| compound | symmetry | method | result |
|---|---|---|---|
| As₃In₅S₃ | Pmm2, no. 25 | r2SCAN+rVV10 | bulk over shear modulus 2.50; longitudinal sound speed 3.42 km/s; transverse sound speed 1.75 km/s; mean sound speed 1.96 km/s; Debye temperature 192 K; minimum lattice thermal conductivity 0.42 W/(m K) |
| CoGaMg₂Sr | P4/mmm, no. 123 | r²SCAN | net magnetic moment 0.00 μB per atom |
| phosphammite (H₉N₂O₄P) | - | r2SCAN+rVV10 shifted to the HSE06 gap | onset of direct absorption at 1 per μm 7.83 eV; calculated onset above band gap 0.98 eV; onset of direct absorption at 10 per μm 8.60 eV; direct absorption at 589 nm 0.00 per μm; efficiency of an ideal solar cell 0.5 μm thick by direct absorption 0.0 % |
| Ga₄IrLa₂Rh | Amm2, no. 38 | r²SCAN | electrons per atom (filled shells, La 5d) 2.1; band centre from the Fermi level (filled shells, La 5d) -2.83 eV; electrons per atom (filled shells, La 4f) 0.2; band centre from the Fermi level (filled shells, La 4f) -1.84 eV; electrons per atom (filled shells, Rh 4d) 8.3; band centre from the Fermi level (filled shells, Rh 4d) -2.71 eV |
| Ce₂CrCs₂Se₆ | C2/m, no. 12 | r2SCAN+rVV10 | magnetisation 0.13 T; spin polarisation at Fermi level 100 % |
| GaMg₂SiSr | I4mm, no. 107 | r²SCAN | mean interband ε2 from 800 to 2500 nm 11 |
| HoRuSi | Pnma, no. 62 | r²SCAN | field gradient Vzz (Ru) 6.73 ×10²¹ V/m²; field gradient's asymmetry (Ru) 0.19; quadrupole coupling size (Ru) 74.8 MHz; highest NQR line (Ru) 22.3 MHz; field gradient Vzz (Si) 2.19 ×10²¹ V/m²; field gradient's asymmetry (Si) 0.40 |
| Ca3YIn12 | P4/mmm | r²SCAN | interband ε2 (0.5 eV) 100; interband ε2 (0.75 eV) 57; interband ε2 (1 eV) 53; interband ε2 (1.25 eV) 50; interband ε2 (1.5 eV) 39; interband ε2 (2 eV) 17 |
| HRbS₃ | P2₁, no. 4 | r2SCAN+rVV10 | electron mass (along b) 2.1 m_e; electron mass (at 3° from c) 2.7 m_e; electron mass (at 3° from the normal to the bc plane) 5.0 m_e |
| AlO₈TlW₂ | P-3m1, no. 164 | r²SCAN | electron mass (in the ab plane) 3.5 m_e; electron mass (along c) 6.5 m_e |
| AgCaF₆ | P-1, no. 2 | r²SCAN | Curie Weiss temperature -113 K |
| PdAuAl | P-1 | r²SCAN | interband ε2 (3 eV) 10; interband ε2 (5 eV) 6.3 |